First-principles data

formula; space group; observed; theory; E_form [eV/atom]
Ce₂ReAl₃; P6₃/mmc, hexagonal; -; r2SCAN meta-GGA; -0.4
K₃Co₂PaO₆; C2/m, monoclinic; -; r²SCAN+U; -2.2
CaY₆Te₈; Fm-3m, cubic; -; r²SCAN+rVV10; -1.7
InPuO₄; Cmmm, orthorhombic; -; r²SCAN+U; -2.5
Rb₄KPu₃O₁₂; Im-3m, cubic; -; r2SCAN meta-GGA; -2.5
Nb₆IrAl; Pm-3, cubic; -; r2SCAN meta-GGA; -0.4
Ca₂Cu₄AgGe₃; P-4m2, tetragonal; -; r2SCAN meta-GGA; -0.3
Y₃Fe₇Co₂; R-3m, rhombohedral; -; r2SCAN meta-GGA; 0.0
FrRbVSe3; C2/m; -; r²SCAN+rVV10; -1.2
CrMnFe₂N; P4/mmm, tetragonal; -; r2SCAN meta-GGA; -0.1
K4MgU3N8; R-3m; -; r2SCAN meta-GGA; -1.1
TbRuGa₃; Pm-3m, cubic; -; r2SCAN meta-GGA; -0.6
LuNi₂Al₃; P6/mmm, hexagonal; -; r2SCAN meta-GGA; -0.7
CsAlP₂SeS₆; C2, monoclinic; -; r²SCAN+rVV10; -0.8
AuSnSbTe₃; P2₁/m, monoclinic; -; r²SCAN+rVV10; -0.1
Gd2Ge2O7; P-1; -; r2SCAN meta-GGA; -2.8
Na₂MnScTe₄; P2/m, monoclinic; -; r²SCAN+rVV10; -1.0
ordered ScBr₀.₅Cl₁.₅; C2/m, monoclinic; -; r²SCAN+rVV10; -2.1
C15b ZrCu₅; -; -; r2SCAN meta-GGA; -0.1
Ba₄PtSeBr₂; P2/m, monoclinic; -; r²SCAN+rVV10; -1.8
Y4CuZn3; P4/mmm; -; r2SCAN meta-GGA; -0.3
Ga2Se3; P21/c; Ga2Se3 (phase not stated): formation enthalpy = -405.85 kJ/mol (298 K); r²SCAN+rVV10; -0.7
Mn₇FeO₁₀Cl₃; Fm-3m, cubic; -; r²SCAN+U; -1.9
Ti₃SbTe₃; P6₃/m, hexagonal; -; r²SCAN+rVV10; -0.8